Computed values

isolated Zr adatom on Rh(111) by PBEsol => distance to the nearest Rh atom (at its lowest site) 2.41 Å, height above the clean surface's outermost atom (at its lowest site) 1.84 Å, Bader charge (at its lowest site) 1.27 e, magnitude of its Hirshfeld spin moment (at its lowest site) 0.00 μB, energy in the hcp hollow less that in the fcc hollow -0.226 eV